DFT results

reaction MoCp2Cl2* + BH2* → MoCp2Cl* + BH2Cl* on Mo(110) / harmonic transition-state theory on RPBE//rev-vdW-DF2 (remark: an adsorbate's ring lies on the surface, and has nearly left its metal; further bonds break past the saddle) / log10 of the backward rate constant in site⁻¹ s⁻¹ at 300 °C and unit coverages -10.9